First-principles data

Q: What does PBE+D3 give for Ga substituting for Si in Zn₃Si₂GeN₆ [#157] (1 in 6) (remark: doubtful)?
A: The net spin magnetisation per cell is 0.295 μB and the largest local spin magnetic moment μ_spin is 0.024 μB.

Task: estimate the MACE-MPA-0 (machine-learned potential) result for ZrFe6Si6 [P6/mmm] (remark: not the ground state).
Answer: heat of formation -0.48 eV/atom

Task: estimate the DFT-LDA result for HfZrGe₂O₈ [#82].
Answer: electron effective mass m* 0.75 mₑ

Task: estimate the DFT (PBEsol) result for the (100) surface of NbGeSb [P4/nmm] (7.4 Å film).
Answer: average nearest-neighbor distance 2.703 angstrom, distance between the top and bottom atomic planes of the slab 5.571 angstrom and minimum interatomic distance 2.603 angstrom

Task: estimate the DFT (PBE) result for a (001) film of cadmium oxide (about 7 Å thick, with Mg for the outermost Cd).
Answer: E_vac − E_CBM 3.53 eV

Q: What does PBE+D3(BJ) give for Bi substituting for Se (next to 1 Hf and 2 Ti) in HfTiS₂Se₂ [#6] (1 in 8)?
A: The DOS near E_F (about ±0.4 eV) is 0.409 states/eV per atom.

Task: estimate the SevenNet-0 (machine-learned potential) result for a tantala(010) slab [#59] (6.5 Å film).
Answer: surface energy 0.61 J m⁻²

Task: estimate the DFT (PBE) result for a neutral Sn-on-S antisite (next to 1 Sn) in SrSnS3 [Pnma] (40-atom cell, from the pure elements) (remark: doubtful: it includes the strain energy of another functional's geometry).
Answer: ΔE_f 3.21 eV

Task: estimate the r2SCAN meta-GGA result for a (001) film of Ru₂Al₃ (about 7 Å thick, with Cu for the outermost Al).
Answer: WF 4.72 eV

Task: estimate the DFT-LDA result for a W₃Mo₂(100) slab [#12] (19.2 Å film).
Answer: surface energy 3.82 J m⁻²

Task: estimate the DFT-LDA result for a sheet of HfTaTe₄ [#10] (1 layer).
Answer: WF 4.59 eV

Task: estimate the DFT (PBE) result for Na₄Br₃F [#221] (remark: doubtful: the cell and its end members may not have kept one structure).
Answer: energy relative to the composition-weighted average of NaF and NaBr in their Fm3̄m forms 118.5 meV per atom

Q: What does DFT (PBEsol) give for Sb substituting for Si in silica [#33] (25% Sb)?
A: The a is 5.035 angstrom, the lattice parameter b is 7.670 angstrom, the cell parameter along the c axis is 5.041 angstrom, the average bond length at the dopant site (4 nearest neighbors) is 1.984 angstrom and the lattice volume change on a per-atom basis is 5.801 %.

Q: What does HSE06@PBE give for the (110) surface of AlTaO4 [I41md] (6.9 Å film)?
A: The valence band maximum below the vacuum level is 9.22 eV.

Q: What does SCAN give for Ta substituting for Sc in B2 ScAl [#221] (1 in 16) (remark: doubtful: it includes the strain energy of another functional's geometry)?
A: The ΔE_sub is 1.58 eV.

Task: estimate the DFT (PBEsol) result for HfTiSn₂S₈ [#12].
Answer: energy relative to the composition-weighted average of TiSnS₄ and HfSnS₄ in their Imma forms 2.898 meV per atom